First-principles data

HSE06 gives the neutral point defect P_{i} in Al8NP7 (P-4m2) (64-atom supercell, referenced to the pure elements) (remark: doubtful: it includes the strain energy of another functional's geometry) a formation energy E_f of 3.4 eV.
r2SCAN+SOC predicts that the neutral point defect Pt_{Rh} in intermetallic RhPt (I41/amd) (32-atom cell, Pt-rich growth conditions) (remark: doubtful: it includes the strain energy of another functional's geometry) has a formation energy E_f of 0.0 eV.
optB88-vdW gives the neutral point defect Ta_{Nb} (next to 4 Mo and 4 Nb) in intermetallic TaNb2Mo3 (Pmma) (24-atom supercell, referenced to the pure elements) (remark: doubtful: it includes the strain energy of another functional's geometry) a formation energy E_f of 0.0 eV.
PET-OMat-S (machine-learned potential) predicts that the neutral point defect v_{Nb} (4-fold site) in Nb4SiC2 (Cmcm) (42-atom supercell, referenced to the pure elements) has a formation energy E_f of 4.1 eV.
PBEsol gives the neutral point defect v_{Cu} in intermetallic AuCu2Sn3 (R-3c) (24-atom supercell, referenced to the pure elements) a formation energy E_f of 0.4 eV.
r²SCAN gives the neutral point defect v_{Pt} (4-fold site) in yttrium platinum germanide (YPt2Ge2) (P4/nmm) (30-atom supercell, referenced to the pure elements) (remark: doubtful: it includes the strain energy of another functional's geometry) a formation energy E_f of 1.2 eV.
r²SCAN gives the neutral point defect v_{Se} in W3MoS6Se2 (P-6m2) (36-atom supercell, referenced to the pure elements) (remark: doubtful: it includes the strain energy of another functional's geometry) a formation energy E_f of 2.6 eV.
HSE06 gives the neutral point defect As_{Sn} in tin arsenide (SnAs) (I4mm) (32-atom cell, Sn-rich growth conditions) (remark: doubtful: it includes the strain energy of another functional's geometry) a formation energy E_f of 0.7 eV.
LDA predicts that the neutral point defect v_{P} in potassium sodium copper phosphide (KNa2Cu3P2) (R-3m) (32-atom supercell, referenced to the pure elements) (remark: doubtful: it includes the strain energy of another functional's geometry) has a formation energy E_f of 3.1 eV.
PET-OMat-S (machine-learned potential) gives a neutral Pd-on-Cu antisite in Pd5CuAs (P4/mmm) (28-atom cell, from the pure elements) a formation energy E_f of 0.1 eV.
HSE06 predicts that the neutral point defect Al_{i} in intermetallic LaAg2Al3 (P6/mmm) (36-atom supercell, referenced to the pure elements) (remark: doubtful: it includes the strain energy of another functional's geometry) has a formation energy E_f of 2.0 eV.
r²SCAN gives the neutral point defect v_{S} in Cu3TeS3F (R3m) (32-atom supercell, referenced to the pure elements) (remark: doubtful: it includes the strain energy of another functional's geometry) a formation energy E_f of 1.4 eV.
SevenNet-0 (machine-learned potential) predicts that the neutral point defect v_{In} in yttrium indium oxide (Y3InO) (P63/mmc) (30-atom supercell, referenced to the pure elements) has a formation energy E_f of 2.4 eV.
r²SCAN predicts that the neutral point defect Ba_{Na} (8-fold site) in sodium barium nitride (Na16Ba6N) (Im-3m) (46-atom supercell, referenced to the pure elements) has a formation energy E_f of 0.3 eV.
PBEsol gives the neutral point defect Si_{Au} in yttrium gold silicide (YAuSi) (P-6m2) (36-atom supercell, referenced to the pure elements) (remark: doubtful: it relaxed to a cell whose proportions differ from the given one's by over 8%) a formation energy E_f of 0.6 eV.
optPBE-vdW gives the neutral point defect v_{Pt} in intermetallic SrMgPt2Sn (I-4m2) (25-atom supercell, referenced to the pure elements) (remark: doubtful: it includes the strain energy of another functional's geometry) a formation energy E_f of 2.0 eV.
HSE06 predicts that the neutral point defect Mn_{Al} in intermetallic MnAu2Al (P4/mmm) (32-atom supercell, referenced to the pure elements) (remark: not the ground state; doubtful: it includes the strain energy of another functional's geometry) has a formation energy E_f of -0.1 eV.
MACE-MPA-0 (machine-learned potential) gives a neutral As-on-Te antisite (2-fold site) in As2Te5 (C2/m) (35-atom cell, Te-rich) (remark: doubtful: it includes the strain energy of another functional's geometry) a formation energy E_f of 0.4 eV.
r²SCAN predicts that a neutral Ge vacancy (5-fold site) in Ca2PdCu4Ge3 (P-4m2) (30-atom cell, from the pure elements) has a formation energy E_f of 1.1 eV.
r²SCAN gives the neutral point defect Hg_{Cd} in cadmium mercury sulfide (CdHg2S3) (Cm) (30-atom supercell, referenced to the pure elements) (remark: doubtful: it includes the strain energy of another functional's geometry) a formation energy E_f of 1.2 eV.
r²SCAN gives a neutral P-on-Sb antisite (next to 2 Al and 2 In) in In3AlP2Sb2 (Amm2) (32-atom cell, from the pure elements) a formation energy E_f of -0.3 eV.
PBEsol predicts that a neutral Ge vacancy (site 2 of 3) in Sn2Ge3SSe4 (Cm) (30-atom cell, from the pure elements) has a formation energy E_f of 0.5 eV.
PBEsol predicts that the neutral point defect Ni_{Co} (site 3 of 5) in intermetallic Fe5Co5PtNi (Imm2) (24-atom supercell, referenced to the pure elements) has a formation energy E_f of 0.3 eV.
r2SCAN+rVV10 gives the neutral point defect Al_{Co} (13-fold site) in intermetallic Co2Cu2Al3 (Cm) (35-atom supercell, referenced to the pure elements) (remark: doubtful: it includes the strain energy of another functional's geometry) a formation energy E_f of 0.7 eV.
rVV10 gives the neutral point defect v_{Ta} (site 2 of 2) in tantalum niobium tungsten sulfide (Ta2NbWS8) (Pmm2) (24-atom supercell, referenced to the pure elements) a formation energy E_f of 5.0 eV.
LDA gives the neutral point defect P_{Sb} in InAlPSb (P21/m) (32-atom supercell, referenced to the pure elements) (remark: doubtful: it includes the strain energy of another functional's geometry) a formation energy E_f of 0.0 eV.
HSE06+D3(BJ) gives a neutral Se-on-Ga antisite (site 4 of 4) in Ga2TeSe (P-1) (32-atom cell, from the pure elements) (remark: doubtful: it includes the strain energy of another functional's geometry) a formation energy E_f of 1.9 eV.
HSE06 predicts that the neutral point defect v_{Ga} in AgGaGeSe4 (I-4) (56-atom supercell, referenced to the pure elements) (remark: doubtful: it includes the strain energy of another functional's geometry) has a formation energy E_f of 3.7 eV.
r²SCAN gives the neutral point defect v_{Te} (3-fold site) in TeAs2 (P-3m1) (63-atom cell, Te-rich growth conditions) (remark: doubtful: it includes the strain energy of another functional's geometry) a formation energy E_f of 1.2 eV.
MS-PBEl predicts that the neutral point defect Li_{i} in potassium lithium antimonide (K2LiSb) (Cmcm) (32-atom supercell, referenced to the pure elements) (remark: doubtful: it includes the strain energy of another functional's geometry) has a formation energy E_f of 1.0 eV.
PET-OMat-S (machine-learned potential) gives a neutral Ga-on-Fe antisite (site 3 of 3) in Fe3Co4Ga (P4/mmm) (32-atom cell, from the pure elements) a formation energy E_f of -0.2 eV.
r²SCAN gives the neutral point defect Cu_{Se} in copper chromium selenide (Cu4CrSe4) (I-42m) (36-atom supercell, referenced to the pure elements) a formation energy E_f of 3.1 eV.